Computed values

InPtZr (space group No. 189) by SevenNet-0 (machine-learned potential) → volume 20.0 Å³ per atom
Ga3AlN2SbP (space group Cm) by DFT-PBEsol → density of states within about 0.4 eV of the Fermi level 0.217 states/eV per atom, highest zone-centre vibration of the computed cell 657.5 cm⁻¹
AuAg2 (space group C2/m), -2.25% biaxial strain in the (001) plane, other dimensions held by CHGNet 0.3.0 (machine-learned potential) → lowest optical phonon at the zone centre (negative if imaginary) 48.17 cm⁻¹
anti-CdI2-type dititanium oxide (space group No. 164), +1% uniaxial strain along [1-100] by HISS → lowest optical phonon at the zone centre (negative if imaginary) 193.3 cm⁻¹
hexagonal close-packed ruthenium, +3% uniaxial strain along [0001], other dimensions held by DFT (LDA) → lowest optical phonon at the zone centre (negative if imaginary) 187.6 cm⁻¹
CsRbSe4Y2 (space group No. 187) by PET-OMAD-S (machine-learned potential) → elastic constant C44 23.08 GPa, Poisson's ratio (Hill average) 0.254, longitudinal speed of sound in a polycrystal 3.697 km/s, transverse speed of sound in a polycrystal 2.124 km/s, elastic Debye temperature 225.3 K
CaV2O6 (space group C2/m), -4.5% biaxial strain in the (001) plane by RS-DDH → theoretical band gap 5.45 eV
Sr2Zn4GaSnGe2 (space group Amm2) by vdW-DF-C09 → volume 20.8 Å³ per atom
TiVMo2O6 (space group R3) by DFT-PBEsol (remark: doubtful: it relaxed to a cell whose proportions differ from the given one's by over 8%) → density of states within about 0.2 eV of the Fermi level 0.516 states/eV per atom, spin polarisation near the Fermi level -41.43 %, elastic constant C11 228.8 GPa, elastic constant C12 231.7 GPa, elastic constant C13 218.1 GPa, elastic constant C33 432.4 GPa
Cu2S4SiSr (space group No. 121) by DFT-PBEsol → static permittivity 11.0
Ni2Sc3Zn (space group No. 123) by MACE-MPA-0 (machine-learned potential) → volume 16.8 Å³ per atom
FrRbK2OCl2 (space group I4mm) by DFT-HSE06 (remark: doubtful) → hole mass (harmonic mean over directions) 1.700 m_e